Calculated properties

| Crystal | Symmetry | Functional | Remark | Mixing energy relative to CdTe and HgTe in the F-43m structure [meV atom⁻¹] |
|---|---|---|---|---|
| ordered Cd₀.₅Hg₀.₅Te | P-4m2, no. 115 | WC | doubtful: it includes the strain energy of another functional's geometry | 4.525 |
| CdHg3Te4 | P-43m | DFT-LDA | - | 3.069 |